With r2SCAN, we obtain for TiVGa2 in P4/mmm a per-atom electron population of the occupied Ga(4p) states of 2.4 and a centre of gravity of the occupied Ga 4p states with respect to the Fermi energy of -3.64 eV.
With r2SCAN, we obtain for monoclinic Fe<sub>3</sub>Se<sub>4</sub>S<sub>2</sub> in Pm a per-atom electron population of the occupied Fe(3d) states of 6.9, a Fe 3d-band center vs. VBM (occupied states) of -1.47 eV, a per-atom electron population of the occupied Se(4p) states of 4.2, a Se 4p-band center vs. VBM (occupied states) of -4.35 eV, a per-atom electron population of the occupied S(3p) states of 4.4 and a S 3p-band center vs. VBM (occupied states) of -4.39 eV.
Calculations on monoclinic NbK<sub>2</sub>I<sub>8</sub> in C2/m with r2SCAN+rVV10 yield a per-atom electron population of the occupied K(3p) states of 6.0, a centre of gravity of the occupied K 3p states with respect to the Fermi energy of -14.01 eV, a per-atom electron population of the occupied Nb(4d) states of 3.9, a per-atom electron population of the occupied I(5p) states of 5.3 and a centre of gravity of the occupied I 5p states with respect to the Fermi energy of -2.42 eV.
With r2SCAN, we obtain for NaCaAlF6·H2O in C2/c a per-atom electron population of the occupied F(2p) states of 5.7 and a F 2p-band center vs. VBM (occupied states) of -1.83 eV.
Calculations on Ni7GeSb2P2 in I4/mmm with r2SCAN yield a per-atom electron population of the occupied Ni(3d) states of 8.9, a centre of gravity of the occupied Ni 3d states with respect to the Fermi energy of -2.41 eV, a per-atom electron population of the occupied Ge(4s) states of 1.5, a centre of gravity of the occupied Ge 4s states with respect to the Fermi energy of -10.07 eV, a per-atom electron population of the occupied Ge(4p) states of 3.2 and a centre of gravity of the occupied Ge 4p states with respect to the Fermi energy of -4.96 eV.
Calculations on rhombohedral Y<sub>2</sub>GeI<sub>2</sub> in R-3m with r2SCAN+rVV10 yield a per-atom electron population of the occupied Y(4d) states of 1.9, a per-atom electron population of the occupied Ge(4s) states of 1.4, a Ge 4s-band center vs. VBM (occupied states) of -7.60 eV, a per-atom electron population of the occupied Ge(4p) states of 3.4, a Ge 4p-band center vs. VBM (occupied states) of -1.14 eV and a per-atom electron population of the occupied I(5p) states of 5.3.
With r2SCAN, we obtain for cubic Ta<sub>4</sub>MnSe<sub>8</sub> in F-43m a per-atom electron population of the occupied Mn(3d) states of 5.3, a Mn 3d-band center vs. VBM (occupied states) of -2.94 eV, a per-atom electron population of the occupied Ta(5d) states of 3.8, a Ta 5d-band center vs. VBM (occupied states) of -2.73 eV, a per-atom electron population of the occupied Se(4p) states of 4.5 and a Se 4p-band center vs. VBM (occupied states) of -3.28 eV.
Calculations on orthorhombic AcTl<sub>2</sub>SbS<sub>4</sub> in Imma with r2SCAN+rVV10 yield a per-atom electron population of the occupied Tl(6s) states of 1.9, a Tl 6s-band center vs. VBM (occupied states) of -4.38 eV, a per-atom electron population of the occupied Tl(6p) states of 0.9, a per-atom electron population of the occupied Ac(6d) states of 1.8, a per-atom electron population of the occupied Ac(5f) states of 0.5 and an Ac 5f-band center vs. VBM (occupied states) of -2.97 eV.
Calculations on hexagonal Sr<sub>7</sub>Br<sub>2</sub>Cl<sub>12</sub> in P-6 with r2SCAN+rVV10 yield a per-atom electron population of the occupied Br(4p) states of 5.8, a Br 4p-band center vs. VBM (occupied states) of -0.42 eV, a per-atom electron population of the occupied Cl(3p) states of 5.8 and a Cl 3p-band center vs. VBM (occupied states) of -1.47 eV.
Calculations on CaLaON in Pbcm with r2SCAN yield a per-atom electron population of the occupied N(2p) states of 4.1 and a N 2p-band center vs. VBM (occupied states) of -1.34 eV.
Calculations on monoclinic PtPb<sub>2</sub>F<sub>8</sub> in C2/m with r2SCAN yield a per-atom electron population of the occupied Pb(6s) states of 1.9, a Pb 6s-band center vs. VBM (occupied states) of -4.63 eV, a per-atom electron population of the occupied Pb(6p) states of 0.6, a Pb 6p-band center vs. VBM (occupied states) of -3.67 eV, a per-atom electron population of the occupied Pt(5d) states of 7.4 and a Pt 5d-band center vs. VBM (occupied states) of -3.25 eV.
With r2SCAN, we obtain for hexagonal Al<sub>3</sub>RuY<sub>3</sub>Si<sub>2</sub> in P-62m a per-atom electron population of the occupied Si(3p) states of 3.1 and a centre of gravity of the occupied Si 3p states with respect to the Fermi energy of -2.68 eV.
Calculations on PbMo3(BO3)4 in C2 with r2SCAN+U yield a per-atom electron population of the occupied Pb(6s) states of 1.9, a Pb 6s-band center vs. VBM (occupied states) of -5.83 eV, a per-atom electron population of the occupied Pb(6p) states of 0.8, a Pb 6p-band center vs. VBM (occupied states) of -4.33 eV, a per-atom electron population of the occupied Mo(4d) states of 3.9 and a Mo 4d-band center vs. VBM (occupied states) of -3.00 eV.
With r2SCAN, we obtain for orthorhombic Gd<sub>2</sub>GeB<sub>2</sub>O<sub>8</sub> in Pbcn a per-atom electron population of the occupied Gd(5d) states of 1.1, a Gd 5d-band center vs. VBM (occupied states) of -2.55 eV, a per-atom electron population of the occupied Gd(4f) states of 7.1, a Gd 4f-band center vs. VBM (occupied states) of -2.12 eV, a per-atom electron population of the occupied Ge(4s) states of 0.6 and a Ge 4s-band center vs. VBM (occupied states) of -7.13 eV.
Calculations on tetragonal Ir<sub>4</sub>NiLa<sub>2</sub>Ge<sub>3</sub> in P-4m2 with r2SCAN yield a per-atom electron population of the occupied La(5d) states of 2.1, a centre of gravity of the occupied La 5d states with respect to the Fermi energy of -2.94 eV, a per-atom electron population of the occupied La(4f) states of 0.2, a centre of gravity of the occupied La 4f states with respect to the Fermi energy of -2.11 eV, a per-atom electron population of the occupied Ni(3d) states of 8.8 and a centre of gravity of the occupied Ni 3d states with respect to the Fermi energy of -1.87 eV.
With r2SCAN, we obtain for Y6NSe3S2 in C2/m a per-atom electron population of the occupied S(3p) states of 4.6 and a centre of gravity of the occupied S 3p states with respect to the Fermi energy of -5.67 eV.
Calculations on Y2Ni4ZnP3 in P-4m2 with r2SCAN yield a per-atom electron population of the occupied Y(4d) states of 2.4, a centre of gravity of the occupied Y 4d states with respect to the Fermi energy of -3.15 eV, a per-atom electron population of the occupied Ni(3d) states of 8.9, a centre of gravity of the occupied Ni 3d states with respect to the Fermi energy of -2.29 eV, a per-atom electron population of the occupied Zn(3d) states of 9.9 and a centre of gravity of the occupied Zn 3d states with respect to the Fermi energy of -7.72 eV.
Calculations on tetragonal Sn<sub>4</sub>CoSc in I4/mcm with r2SCAN yield a per-atom electron population of the occupied Sn(5p) states of 2.7 and a centre of gravity of the occupied Sn 5p states with respect to the Fermi energy of -3.39 eV.
Calculations on trigonal RuScLaO<sub>6</sub> in P312 with r2SCAN yield a per-atom electron population of the occupied La(5d) states of 1.0, a centre of gravity of the occupied La 5d states with respect to the Fermi energy of -3.18 eV, a per-atom electron population of the occupied La(4f) states of 0.2, a centre of gravity of the occupied La 4f states with respect to the Fermi energy of -2.20 eV, a per-atom electron population of the occupied Sc(3d) states of 1.2 and a centre of gravity of the occupied Sc 3d states with respect to the Fermi energy of -3.10 eV.
Calculations on La2HfPt3Ge4 in P-4m2 with r2SCAN yield a per-atom electron population of the occupied Pt(5d) states of 8.9, a centre of gravity of the occupied Pt 5d states with respect to the Fermi energy of -3.85 eV, a per-atom electron population of the occupied Ge(4s) states of 1.4, a centre of gravity of the occupied Ge 4s states with respect to the Fermi energy of -8.95 eV, a per-atom electron population of the occupied Ge(4p) states of 2.9 and a centre of gravity of the occupied Ge 4p states with respect to the Fermi energy of -3.34 eV.
With r2SCAN+U, we obtain for tetragonal CeOF in P4/nmm a per-atom electron population of the occupied F(2p) states of 5.5 and a F 2p-band center vs. VBM (occupied states) of -6.66 eV.
Calculations on hexagonal Ru<sub>12</sub>La<sub>2</sub>P<sub>7</sub> in P-6 with r2SCAN yield a per-atom electron population of the occupied P(3p) states of 3.3 and a centre of gravity of the occupied P 3p states with respect to the Fermi energy of -5.14 eV.
Calculations on triclinic C<sub>7</sub>H<sub>8</sub>N<sub>2</sub>OS<sub>2</sub> in P-1 with r2SCAN+rVV10 yield a per-atom electron population of the occupied N(2p) states of 3.2, a N 2p-band center vs. VBM (occupied states) of -5.76 eV, a per-atom electron population of the occupied S(3p) states of 4.1 and a S 3p-band center vs. VBM (occupied states) of -2.56 eV.
Calculations on orthorhombic Sn<sub>2</sub>CoF<sub>11</sub> in Ibam with r2SCAN+U yield a per-atom electron population of the occupied F(2p) states of 5.6 and a F 2p-band center vs. VBM (occupied states) of -2.03 eV.